Simulation summary

Rb in I4/mmm, (001) surface, 16.0 Å film; r²SCAN+SOC; surface energy 0.10 J/m2
Rh₂AgZn₃(0 1 0) surface in #65, t_film = 19.0 Å; r²SCAN; surface energy 1.76 J/m2
FeTi₂Si₂(0 1 0) surface in #12, t_film = 3.7 Å; PET-OMat-S (machine-learned potential); surface energy 2.24 J/m2
Y₂ZnIn(1 1 0) surface in #225, t_film = 12.8 Å; r²SCAN+SOC; surface energy 1.09 J/m2
BaAg₂InSn(0 1 0) surface in #44, t_film = 9.6 Å; r²SCAN; surface energy 0.71 J/m2
Co2Pt3Cu in P4/mmm, (101) surface, 10.4 Å film; EAM (force field); surface energy 2.62 J/m2
BaZnSn₂(0 0 1) surface in #63, t_film = 9.5 Å; GGA-PBEsol; surface energy 0.63 J/m2
IrN2 in P21/c, (010) surface, 7.3 Å film; MACE-MPA-0+D3(BJ) (machine-learned potential) (remark: doubtful); surface energy 2.62 J/m2
RbSb in P21/c, (010) surface, 14.3 Å film; WC (remark: doubtful: it includes the strain energy of another functional's geometry); surface energy 0.37 J/m2
MgZn₂WN₄(1 0 0) surface in #121, t_film = 7.0 Å; r²SCAN+rVV10+SOC (remark: doubtful: it includes the strain energy of another functional's geometry); surface energy 2.54 J/m2
BeHg₃S₄(1 0 0) surface in #121, t_film = 8.4 Å; r²SCAN; surface energy 0.56 J/m2
SrCa5O6 in C2/m, (010) surface, 10.3 Å film; MACE-MPA-0 (machine-learned potential); surface energy 1.48 J/m2
Sc₂Te₃(0 0 1) surface in #70, t_film = 12.2 Å; HISS (remark: doubtful: it includes the strain energy of another functional's geometry); surface energy 0.35 J/m2
Sc₂InAlN₄(1 1 0) surface in #99, t_film = 11.1 Å; r²SCAN+D3(BJ); surface energy 1.30 J/m2
ZrTaC₂(1 0 0) surface in #129, t_film = 6.4 Å; MS1 (remark: doubtful: it includes the strain energy of another functional's geometry); surface energy 3.19 J/m2
NiVO₄(1 1 0) surface in #15, t_film = 4.5 Å; PBEsol+SOC (remark: doubtful: it includes the strain energy of another functional's geometry); surface energy 0.31 J/m2
MgAu₈Al₂(1 1 0) surface in #12, t_film = 7.7 Å; HSEsol (remark: doubtful: it includes the strain energy of another functional's geometry); surface energy 1.33 J/m2
Cs₃F₂Cl(101̄0) surface in #164, t_film = 15.2 Å; GGA-PBEsol; surface energy 0.31 J/m2
Ti₄TaRu₃Al₂(1 1 0) surface in #99, t_film = 4.3 Å; PET-MAD-S 1.6 (machine-learned potential); surface energy 2.01 J/m2
Mg₂BN₂Br(0 0 1) surface in #15, t_film = 12.2 Å; HSE06; surface energy 0.51 J/m2
Co2CuAl3 in P4/mmm, (101) surface, 13.4 Å film; HSE06 (remark: doubtful: it includes the strain energy of another functional's geometry); surface energy 2.46 J/m2
Ti₃Ni₃GeSi₂(101̄0) surface in #189, t_film = 10.5 Å; HSE06 (remark: doubtful: it includes the strain energy of another functional's geometry); surface energy 2.80 J/m2
ordered In₀.₅Ga₀.₅S(1 0 0) surface in #11, t_film = 12.7 Å; rVV10 (remark: doubtful: it includes the strain energy of another functional's geometry); surface energy 0.21 J/m2
LiCdPSe4 in I-4, (100) surface, 6.2 Å film; r²SCAN; surface energy 0.24 J/m2